| compound | symmetry | method | formation energy [eV/atom] |
|---|---|---|---|
| Ta3Mn4Al intermetallic | No. 123 | r2SCAN | -0.12 |
| HfNiBi | Pmma | r2SCAN+rVV10 | -0.40 |
| Ta2V3Al | R-3m | r2SCAN | -0.17 |
| Li4Mn3TaS8 (lithium manganese tantalum sulfide) | No. 166 | r2SCAN | -1.23 |
| C11H9FN2O5 | No. 2 | r2SCAN+rVV10 | -0.50 |
| Mg4GaBi2 | P1 | r2SCAN | -0.14 |
| ZrAu6Ga intermetallic | No. 12 | r2SCAN | -0.28 |
| LaY3Bi4 | Cmmm | r2SCAN+rVV10 | -1.17 |
| CrPd8Pt2 intermetallic | No. 12 | r2SCAN | -0.08 |
| Cs2SeBr2F4 | No. 139 | r2SCAN+rVV10 | -1.98 |
| C3H4Cl2CuN2S | No. 14 | r2SCAN+rVV10 | -0.19 |
| CdH4P2O4 | No. 15 | r2SCAN+rVV10 | -1.20 |
| CoRu2Al3 intermetallic | No. 123 | r2SCAN | -0.64 |
| K2TlRhCl6 | R-3 | r2SCAN+rVV10 | -1.52 |
| BaSr2Ag2 | P4/mbm | r2SCAN | -0.21 |
| Sr2NpZrO6 (strontium neptunium zirconium oxide) | No. 12 | r2SCAN | -3.49 |
| AmCa2SbO6 | No. 7 | r2SCAN | -2.76 |
| CoIr intermetallic | No. 59 | r2SCAN | 0.03 |
| CaMg3O4 (calcium magnesium oxide) | No. 47 | r2SCAN | -2.93 |
| IrPdGe2 (iridium palladium germanide) | No. 31 | r2SCAN | -0.41 |
| VYNaO4F | No. 12 | r2SCAN | -3.17 |
| LaY2Au intermetallic | No. 62 | r2SCAN | -0.48 |
| La2Ni3ZnSn4 intermetallic | No. 115 | r2SCAN | -0.57 |
| HfRu4Ga3 intermetallic | No. 47 | r2SCAN | -0.49 |
| SrNiRuGe2 (strontium nickel ruthenium germanide) | No. 119 | r2SCAN | -0.54 |
| Y5Fe2Au intermetallic | No. 140 | r2SCAN | -0.19 |
| Pd3Ag2Au6 intermetallic | No. 12 | r2SCAN | -0.12 |
| LaPtCuAl2 | P4/nmm | r2SCAN | -0.82 |
| CrMn5Fe2 | I4/mmm | r2SCAN | 0.04 |
| Sr4Ir2In3 | C2/m | r2SCAN | -0.42 |
| GdCd3 intermetallic | No. 194 | r2SCAN | -0.30 |
| Zr5Ru6Sb | Immm | r2SCAN | -0.64 |